{"compound": "trigonal NbPBr", "space_group": "P3m1", "system": "lattice parameters set to NbAsBr values", "method": "r²SCAN+rVV10", "electronic density of states near the Fermi level (within about 0.2 eV) [states/eV per atom]": 0.961, "Fermi-surface average of vF [10⁵ m/s]": 2.587}
{"compound": "tetragonal CsZr2P2", "space_group": "I4/mmm", "method": "DFT (PBEsol)", "electronic density of states near the Fermi level (within about 0.2 eV) [states/eV per atom]": 0.518}
{"compound": "orthorhombic TiTaNbRu3", "space_group": "Amm2", "system": "biaxially strained by -3.6% in the (010) plane", "method": "DFT (r2SCAN)", "electronic density of states near the Fermi level (within about 0.2 eV) [states/eV per atom]": 0.792, "total energy per atom referenced to zero strain [meV/atom]": 49.39, "average in-plane stress (tensile positive) [GPa]": -14.41}
{"compound": "rhombohedral Co6Cu", "space_group": "R-3m", "system": "biaxially strained by +1% in the (0001) plane", "method": "DFT (PBEsol)", "electronic density of states near the Fermi level (within about 0.2 eV) [states/eV per atom]": 0.977, "spin polarization near the Fermi level [%]": -67.61, "largest local magnetic moment (spin contribution) [Bohr magnetons]": 1.666, "total energy per atom referenced to zero strain [meV/atom]": 3.288, "average in-plane stress (tensile positive) [GPa]": 4.788}
{"compound": "orthorhombic Hf2Mo2CN", "space_group": "Cmmm", "system": "(010) biaxial strain, ε∥ = +3%, ε⊥ = 0", "method": "DFT (PBE)", "electronic density of states near the Fermi level (within about 0.2 eV) [states/eV per atom]": 0.661}
{"compound": "trigonal AuAlSe2", "space_group": "P3m1", "method": "revPBE", "electronic density of states near the Fermi level (within about 0.2 eV) [states/eV per atom]": 0.158}
{"compound": "rhombohedral Ce2Li3Ag", "space_group": "R-3m", "method": "WC", "electronic density of states near the Fermi level (within about 0.2 eV) [states/eV per atom]": 2.440, "spin polarization near the Fermi level [%]": 43.60, "largest local magnetic moment (spin contribution) [Bohr magnetons]": 0.846}
{"compound": "tetragonal EuZn2Ge2", "space_group": "P4/nmm", "method": "DFT (PBEsol)", "remark": "doubtful", "electronic density of states near the Fermi level (within about 0.2 eV) [states/eV per atom]": 0.465, "spin polarization near the Fermi level [%]": 54.34}
{"compound": "MnP-type NiGe", "method": "DFT (r2SCAN)", "electronic density of states near the Fermi level (within about 0.2 eV) [states/eV per atom]": 0.272}
{"compound": "MnCrGa2", "space_group": "Fm-3m", "method": "DFT (PBEsol)", "electronic density of states near the Fermi level (within about 0.2 eV) [states/eV per atom]": 0.645, "Fermi-surface average of vF [10⁵ m/s]": 3.450, "spin polarization near the Fermi level [%]": -55.25, "largest local magnetic moment (spin contribution) [Bohr magnetons]": 2.069}
{"compound": "WMoN2", "space_group": "Imm2", "system": "+2.4% biaxial strain in the (001) plane", "method": "DFT (PBE)", "electronic density of states near the Fermi level (within about 0.2 eV) [states/eV per atom]": 0.570, "Fermi-surface average of vF [10⁵ m/s]": 5.479, "total energy per atom referenced to zero strain [meV/atom]": 25.99, "average in-plane stress (tensile positive) [GPa]": 16.72}
{"compound": "calcite-type FeCO3", "experiment": "ordered moment 5 μB (calcite type, for Fe, neutron diffraction)", "method": "DFT (r2SCAN)", "electronic density of states near the Fermi level (within about 0.2 eV) [states/eV per atom]": 0.851, "spin polarization near the Fermi level [%]": -100, "largest local magnetic moment (spin contribution) [Bohr magnetons]": 3.686}
{"compound": "stage-1 LiC6", "system": "biaxially strained by +3% in the (0001) plane", "method": "rSCAN", "electronic density of states near the Fermi level (within about 0.2 eV) [states/eV per atom]": 0.154, "total energy per atom referenced to zero strain [meV/atom]": 47.07, "average in-plane stress (tensile positive) [GPa]": 29.29}
{"compound": "cubic Ta", "space_group": "Im-3m", "system": "biaxially strained by +3% in the (110) plane", "method": "DFT-LDA", "electronic density of states near the Fermi level (within about 0.2 eV) [states/eV per atom]": 1.472, "Fermi-surface average of vF [10⁵ m/s]": 5.502}
{"compound": "GaAl2NAs2", "space_group": "Imm2", "method": "DFT (PBE)", "electronic density of states near the Fermi level (within about 0.2 eV) [states/eV per atom]": 0.027}
{"compound": "tetragonal Au2CuSn", "space_group": "P4mm", "method": "DFT-LDA", "electronic density of states near the Fermi level (within about 0.2 eV) [states/eV per atom]": 0.280}